{"formula": "Sr2TiGaO6", "sg": "Fm-3m", "case": "neutral interstitial O, pure-element reservoirs, 30-atom supercell", "xc": "HSE06", "remark": "doubtful: it includes the strain energy of another functional's geometry", "formation energy [eV]": -0.05}